Computed values

HSE gives monoclinic Zn2CoTa2O8 [C2/c] a theoretical least direct gap of 4.29 eV.
HSE gives MgSiTeO6 [P-31c] a theoretical least direct gap of 5.44 eV.